First-principles data

Formula & Space group & Method & Remark & Energy of formation [eV/atom] \\
\hline
Zr₂TiIr₂In₃ & Amm2 & optB86b-vdW & doubtful: it includes the strain energy of another functional's geometry & -0.59 \\